When PtPuBr6 (C2/m) is calculated with r²SCAN+rVV10, the minimum platinum–bromine bond distance d_min is 2.46 Å and the minimum plutonium–bromine bond distance d_min is 2.68 Å. We ran r²SCAN+rVV10 on La8As4Se3S (R-3m) and found that its minimum lanthanum–arsenic bond distance d_min is 3.02 Å, its minimum lanthanum–sulfur bond distance d_min is 3.05 Å and its minimum lanthanum–selenium bond distance d_min is 3.08 Å. We ran r²SCAN+U on Cs3NpO2Cl4 (C2/c) and found that its minimum neptunium–oxygen bond distance d_min is 1.82 Å, its minimum neptunium–chlorine bond distance d_min is 2.78 Å and its minimum cesium–oxygen bond distance d_min is 3.09 Å. When NiPdPuO6 (P-31c) is calculated with r²SCAN+U, the minimum palladium–oxygen bond distance d_min is 2.01 Å, the minimum plutonium–oxygen bond distance d_min is 2.06 Å and the minimum nickel–oxygen bond distance d_min is 2.08 Å. When VWMn4 (F-43m) is calculated with r²SCAN, the shortest Mn–Mn bond length is 2.37 Å, the minimum vanadium–manganese bond distance d_min is 2.79 Å and the minimum tungsten–manganese bond distance d_min is 2.79 Å. When Y4SnTe4 (C2/m) is calculated with r²SCAN+rVV10, the minimum yttrium–tin bond distance d_min is 3.04 Å and the minimum yttrium–tellurium bond distance d_min is 3.05 Å. When Ba2Ag3BiSb4 (P-4m2) is calculated with r²SCAN+rVV10, the minimum silver–antimony bond distance d_min is 2.75 Å, the minimum bismuth–antimony bond distance d_min is 3.01 Å and the minimum barium–antimony bond distance d_min is 3.65 Å. We ran r²SCAN+rVV10 on CsKO (R3m) and found that its minimum potassium–oxygen bond distance d_min is 2.63 Å and its minimum cesium–oxygen bond distance d_min is 2.85 Å. We ran r²SCAN on Cu6Au3Zn (P21/m) and found that its shortest Cu–Cu bond length is 2.50 Å, its minimum copper–zinc bond distance d_min is 2.58 Å and its minimum copper–gold bond distance d_min is 2.60 Å. When Y8PtP3Se4 (R-3m) is calculated with r²SCAN, the minimum yttrium–phosphorus bond distance d_min is 2.79 Å, the minimum yttrium–platinum bond distance d_min is 2.81 Å and the minimum yttrium–selenium bond distance d_min is 2.94 Å. When C18H14F6N2 (P21/c) is calculated with r²SCAN+rVV10, the minimum carbon–hydrogen bond distance d_min is 1.08 Å, the minimum carbon–nitrogen bond distance d_min is 1.28 Å, the minimum carbon–fluorine bond distance d_min is 1.35 Å and the shortest C–C bond length is 1.39 Å. We ran r²SCAN on Sr8Ca2La (C2/m) and found that its minimum strontium–calcium bond distance d_min is 4.12 Å, its shortest Sr–Sr bond length is 4.12 Å and its minimum strontium–lanthanum bond distance d_min is 4.14 Å. When ordered Sr1.5Ca0.5Ni (C2/m) is calculated with r²SCAN+rVV10, the shortest Ni–Ni bond length is 2.28 Å, the minimum calcium–nickel bond distance d_min is 2.87 Å and the minimum strontium–nickel bond distance d_min is 2.97 Å. We ran r²SCAN+rVV10 on VSb2Se4 (C2/m) and found that its minimum vanadium–selenium bond distance d_min is 2.61 Å and its minimum antimony–selenium bond distance d_min is 2.63 Å. When C10H15ClCuN2O2S (P-1) is calculated with r²SCAN+rVV10, the minimum hydrogen–oxygen bond distance d_min is 0.99 Å, the minimum hydrogen–carbon bond distance d_min is 1.08 Å, the minimum carbon–oxygen bond distance d_min is 1.26 Å, the minimum nitrogen–carbon bond distance d_min is 1.32 Å, the minimum carbon–sulfur bond distance d_min is 1.80 Å and the minimum nitrogen–copper bond distance d_min is 1.93 Å. When Co2Ga (Pnma) is calculated with r²SCAN, the minimum cobalt–gallium bond distance d_min is 2.49 Å. We ran r²SCAN on Sc2RhGe2 (P4/mbm) and found that its minimum rhodium–germanium bond distance d_min is 2.51 Å and its minimum scandium–germanium bond distance d_min is 2.71 Å. We ran r²SCAN on In2Sn (C2/m) and found that its shortest Sn–Sn bond length is 2.97 Å and its minimum indium–tin bond distance d_min is 3.08 Å. We ran r²SCAN on Sr3Pt4Ga4 (I-43m) and found that its minimum platinum–gallium bond distance d_min is 2.42 Å and its minimum strontium–gallium bond distance d_min is 3.21 Å. We ran r²SCAN on Ti5TaRu6 (Immm) and found that its minimum titanium–ruthenium bond distance d_min is 2.65 Å and its minimum tantalum–ruthenium bond distance d_min is 2.68 Å. We ran r²SCAN+rVV10 on Rb2CoVS4 (Fddd) and found that its minimum vanadium–sulfur bond distance d_min is 2.18 Å, its minimum cobalt–sulfur bond distance d_min is 2.24 Å and its minimum rubidium–sulfur bond distance d_min is 3.38 Å. When CsNiGaF6 (P312) is calculated with r²SCAN+U, the minimum gallium–fluorine bond distance d_min is 1.90 Å, the minimum nickel–fluorine bond distance d_min is 2.02 Å and the minimum cesium–fluorine bond distance d_min is 2.97 Å. When YAg2SnS4 (I-4m2) is calculated with r²SCAN, the minimum silver–sulfur bond distance d_min is 2.72 Å, the minimum tin–sulfur bond distance d_min is 2.72 Å and the minimum yttrium–sulfur bond distance d_min is 2.72 Å. We ran r²SCAN on Ba3SrAu3 (P21/m) and found that its minimum barium–gold bond distance d_min is 3.19 Å and its minimum strontium–gold bond distance d_min is 3.22 Å.